Compound & Space group & Functional & Formation enthalpy [eV/atom] \\
\hline
orthorhombic BaCd$_2$ & Imma, no. 74 & r2SCAN+rVV10 & -0.37 \\